Simulation summary

Formula	Space group	System	Functional	Remark	Result
rocksalt MgO	-	defect pair of Ga at the Mg position and B at the Mg position	DFT-r2SCAN	B_Mg–Ga_Mg(-2) has rearranged away from the named sites	binding energy (positive if they attract) (B_Mg(-1) + Ga_Mg(-1) → B_Mg–Ga_Mg(-2)) 1.47 eV
Li3O4Sb	P2/c	N at the O position, Wyckoff site 4g, x = 0.28, y = 0.4, z = 0.51	DFT-HSE06	-	transition level above valence band (+1/0) 0.98 eV; transition level below conduction band (+1/0) 4.17 eV; transition level above valence band (0/-1) 2.22 eV; transition level below conduction band (0/-1) 2.92 eV
CdS	P63mc	S-on-Cd antisite defect, Wyckoff position 2b at (1/3, 2/3, 0.17)	DFT-HSE06	-	transition level above valence band (-1/-2) 1.98 eV; transition level below conduction band (-1/-2) 0.19 eV
AgIn5La(100) surface	P4/mmm	top layer half a plane of In, then LaAgIn2	DFT-r2SCAN	-	tensile surface stress averaged over directions 1.1 N/m